compound & symmetry & case & theory & remark & result \\
\hline
monoclinic InAl$_{7}$N$_{8}$ & Cm & Re atom occupying an In lattice site (ReIn), chemically ordered alloy & DD-RSH-CAM & - & FWHM at 300 K of the luminescence from hole capture by a centre of charge +1 0.60 eV \\
Ge4SeS3 & P-1 & Rh on Ge's site, an ordered alloy, on the 2i site with 2 S + 1 Se neighbours at a mean 2.48 Å & HSE06 & a lower state may be missing & FWHM at 300 K of the luminescence from hole capture by a centre of charge -1 0.35 eV \\
cubic MgZn$_{3}$Se$_{4}$ & P-43m & Ge atom occupying a Zn lattice site (GeZn), chemically ordered alloy & HSE06 & a charge may not be stable & FWHM at 300 K of the luminescence from hole capture by a centre of charge 0 0.36 eV \\
rhombohedral ZnInGaO$_{4}$ & R3m & Ba atom occupying a Zn lattice site (BaZn) & HSE06 & - & spectral width of the emission at T = 300 K (e⁻ capture, initial q = +1) 0.60 eV \\
cubic Zn$_{4}$SeS$_{3}$ & P-43m & N atom occupying a Se lattice site (NSe), chemically ordered alloy & DD-RSH-CAM & not converged with the cell's size; a lower state may be missing; a charge may not be stable; this method missed its lab check on levels & spectral width of the emission at T = 300 K (e⁻ capture, initial q = 0) 0.47 eV \\
MgZn7Se8 & F-43m & P on Se's site, an ordered alloy, on the 16e site with 3 Zn + 1 Mg neighbours at a mean 2.47 Å & HSE06 & a lower state may be missing; not checked against measurements & spectral width of the emission at T = 300 K (e⁻ capture, initial q = 0) 0.37 eV \\
tetragonal Al$_{2}$SbAs & P-4m2 & Li atom occupying an Al lattice site (LiAl), chemically ordered alloy & HSE06 & may be too deep & FWHM at 300 K of the luminescence from hole capture by a centre of charge -2 0.25 eV \\
tetragonal MgZnSe$_{2}$ & P-4m2 & Ta atom occupying a Zn lattice site (TaZn), chemically ordered alloy & DD-RSH-CAM & - & spectral width of the emission at T = 300 K (e⁻ capture, initial q = +2) 0.37 eV \\
Mg3CdTe4 & P-43m & As on Mg's site, an ordered alloy & DD-RSH-CAM & - & FWHM at 300 K of the luminescence from hole capture by a centre of charge 0 0.52 eV \\
wurtzite BeO & P63mc & Au on Be's site & HSE06 & - & spectral width of the emission at T = 300 K (e⁻ capture, initial q = 0) 0.83 eV \\
tetragonal perovskite PbTiO$_{3}$ & - & Br atom occupying an O lattice site (BrO), at the 1b Wyckoff position with 1 Ti nearest neighbours, average distance 1.76 Å & DD-RSH-CAM & this method missed its lab check on levels & FWHM at 300 K of the luminescence from hole capture by a centre of charge 0 0.70 eV \\
rhombohedral BaTiO$_{3}$ & - & Ni interstitial defect (Ni$_{i}$) & DD-RSH-CAM & a lower state may be missing; this method missed its lab check on levels & FWHM at 300 K of the luminescence from hole capture by a centre of charge +1 0.83 eV \\